Calculated properties

KTaS3 (space group R3m) (at 4 GPa) was studied in r²SCAN, where its lattice parameter a equals 6.759 Å, its lattice constant c equals 8.378 Å, its density equals 4.752 g/cm^3, its average distance from each atom to its closest neighbor equals 2.487 Å, its distance from sulfur to the closest atom in its first coordination shell equals 2.273 Å and its maximum distance from S to its first-shell neighbors equals 2.566 Å.

orthorhombic TaNb3C2N2 (space group Pmm2) ((100) biaxial strain, ε = -1.5%) was studied in PBE, where its lattice parameter a equals 3.083 Å, its unit cell dimension b equals 5.374 Å, its lattice constant c equals 5.183 Å, its density equals 9.895 g/cm^3, its average distance from each atom to its closest neighbor equals 2.190 Å and its distance from carbon to the closest atom in its first coordination shell equals 2.189 Å.

Within rVV10, rhombohedral PbSiSb2 (space group R3m) (pressure: 2 GPa) is found to have a lattice parameter a of 3.772 Å, a lattice constant c of 29.51 Å, a density of 6.559 g/cm^3, an average distance from each atom to its closest neighbor of 2.720 Å and an average distance from the Sb site to the atoms in its nearest-neighbour shell of 2.567 Å.

Within PBE, rhombohedral Hf2ZrN2 (space group R-3m) is found to have a lattice parameter a of 3.240 Å, a lattice constant c of 23.40 Å, a density of 11.15 g/cm^3, an average distance from each atom to its closest neighbor of 2.269 Å, a distance from zirconium to the closest atom in its first coordination shell of 2.307 Å and a maximum distance from Zr to its first-shell neighbors of 2.307 Å.

Within LDA, trigonal LaYSc2O6 (space group P-3m1) ((0001) biaxial strain, ε = +1.5%) is found to have a lattice parameter a of 3.666 Å, a lattice constant c of 11.85 Å, a density of 4.982 g/cm^3, an average distance from each atom to its closest neighbor of 2.080 Å, a distance from oxygen to the closest atom in its first coordination shell of 1.970 Å and a maximum distance from O to its first-shell neighbors of 2.117 Å.

hexagonal LiPt2Sn (space group P63/mmc) ((0001) biaxial strain, ε = +1.5%) was studied in r²SCAN, where its lattice parameter a equals 4.533 Å, its lattice constant c equals 8.036 Å, its density equals 11.98 g/cm^3, its average distance from each atom to its closest neighbor equals 2.660 Å, its distance from lithium to the closest atom in its first coordination shell equals 2.648 Å and its maximum distance from Li to its first-shell neighbors equals 3.299 Å.

rhombohedral LuYAl2O6 (space group R32) was studied in r²SCAN, where its lattice parameter a equals 5.244 Å, its lattice constant c equals 12.58 Å, its density equals 6.880 g/cm^3, its average distance from each atom to its closest neighbor equals 1.951 Å, its distance from aluminum to the closest atom in its first coordination shell equals 1.882 Å and its maximum distance from Al to its first-shell neighbors equals 1.889 Å.

monoclinic GeSi2N4 (space group P21/m) (+2.4% strain applied along the [001] axis) was studied in PBE, where its lattice parameter a equals 7.775 Å, its unit cell dimension b equals 2.975 Å, its lattice constant c equals 8.007 Å, its density equals 3.848 g/cm^3, its average distance from each atom to its closest neighbor equals 1.764 Å and its distance from silicon to the closest atom in its first coordination shell equals 1.743 Å.

Within PBEsol, rhombohedral PdNi (space group R-3m) is found to have a lattice parameter a of 2.652 Å, a lattice constant c of 12.51 Å, a density of 10.79 g/cm^3 and an average distance from each atom to its closest neighbor of 2.587 Å.

Within PBE, rhombohedral Ti8C5 (space group R-3m) (pressure: 4 GPa) is found to have a lattice parameter a of 6.092 Å, a lattice constant c of 14.74 Å, a density of 4.657 g/cm^3, an average distance from each atom to its closest neighbor of 2.105 Å, a distance from titanium to the closest atom in its first coordination shell of 2.095 Å and a maximum distance from Ti to its first-shell neighbors of 2.150 Å. When Ti8C5 (trigonal ordered, R-3m) at ambient pressure is measured, a = 6.115, c = 14.9 Å.

rhombohedral HfZr2NbN4 (space group R3m) (-1.5% strain applied along the [0001] axis) was studied in PBEsol, where its lattice parameter a equals 3.195 Å, its lattice constant c equals 30.62 Å, its density equals 9.380 g/cm^3, its average distance from each atom to its closest neighbor equals 2.230 Å, its distance from niobium to the closest atom in its first coordination shell equals 2.210 Å and its maximum distance from Nb to its first-shell neighbors equals 2.238 Å.

Within rev-vdW-DF2, TaMoS3Se (space group P3m1) is found to have a lattice parameter a of 3.276 Å, a lattice constant c of 12.44 Å, a density of 6.489 g/cm^3, an average distance from each atom to its closest neighbor of 2.466 Å, a distance from tantalum to the closest atom in its first coordination shell of 2.451 Å and a maximum distance from Ta to its first-shell neighbors of 2.586 Å.

Within PBEsol, monoclinic InGaAs2 (space group Cm) (+2.4% strain applied along the [010] axis) is found to have a lattice parameter a of 13.74 Å, a unit cell dimension b of 4.248 Å, a lattice constant c of 11.63 Å, a density of 5.417 g/cm^3, an average distance from each atom to its closest neighbor of 2.501 Å and a distance from arsenic to the closest atom in its first coordination shell of 2.438 Å.

trigonal Cd4Se3Te (space group P3m1) was studied in r²SCAN, where its lattice parameter a equals 4.415 Å, its lattice constant c equals 14.41 Å, its density equals 5.559 g/cm^3, its average distance from each atom to its closest neighbor equals 2.678 Å, its distance from selenium to the closest atom in its first coordination shell equals 2.653 Å and its maximum distance from Se to its first-shell neighbors equals 2.680 Å.

Within r²SCAN, orthorhombic TiTaSiGe (space group Pmmm) ((001) biaxial strain, ε = +2%) is found to have a lattice parameter a of 3.671 Å, a unit cell dimension b of 4.740 Å, a lattice constant c of 7.383 Å, a density of 8.518 g/cm^3, an average distance from each atom to its closest neighbor of 2.589 Å and a distance from tantalum to the closest atom in its first coordination shell of 2.630 Å.

chalcopyrite silver gallium telluride was studied in PBEsol, where its lattice parameter a equals 6.271 Å, its lattice constant c equals 12.14 Å, its density equals 6.023 g/cm^3 and its average distance from each atom to its closest neighbor equals 2.663 Å. In the lab, it shows a = 6.288, c = 11.949 Å (chalcopyrite) and a density of 6.05 g/cm³ (chalcopyrite, X-ray).